Task: estimate the rSCAN result for the (0 0 1) surface plane of VCr2O6 (space group P42/mnm) (8.6 Å thin film).
Answer: net magnetic moment 0.6 μB per atom

Task: estimate the r2SCAN meta-GGA result for the (1 0 0) surface plane of orthorhombic perovskite calcium ruthenium trioxide (5.5 Å thin film).
Answer: net magnetic moment 0.4 μB per atom